Simulation summary

* InGaNSb [R3m]: PET-OMat-S (machine-learned potential) bulk elastic modulus 59 GPa